Calculated properties

At the DD-RSH-CAM level, a B dopant on a P site in zinc-blende aluminum phosphide shows a B–Al nearest-neighbour bond length for charge +1 of 2.16 angstrom and a distance of the B atom from the lattice site, charge +1 of 0.52 angstrom.